compound	space group	theory	result
In2MoO6	P42/mnm	r²SCAN	Mo NQCC (absolute value) 2.23 MHz; highest zero-field quadrupole resonance frequency of the Mo nuclei 0.668 MHz
Ca6Ge5N2	Pmmn	r²SCAN	average volume per atom 22 Å³/atom
SrMnGe2S6	C2/c	r²SCAN+rVV10	computed minimum direct energy gap 2.19 eV
Y4PdZn3	P4/mmm	r²SCAN	lightness (L*) 74; CIELAB red-green coordinate a* 3; CIELAB b* 4; chroma C* 5